Within PET-OMat-S (machine-learned potential), NaBaCdBi in P4/nmm is found to have a lowest ω_opt(Γ) (< 0 if imaginary) of 15.07 cm-1. Tl3GaAlSb5 in Imm2 was studied in PET-MAD-S 1.6 (machine-learned potential), where its lowest ω_opt(Γ) (< 0 if imaginary) equals 19.13 cm-1. Within PET-OMAD-S (machine-learned potential), YZnPb in P63/mmc is found to have a lowest ω_opt(Γ) (< 0 if imaginary) of 44.89 cm-1. Within PET-OMAD-S (machine-learned potential), Au2ZnGeSe4 in Pmn21 is found to have a lowest ω_opt(Γ) (< 0 if imaginary) of 28.32 cm-1.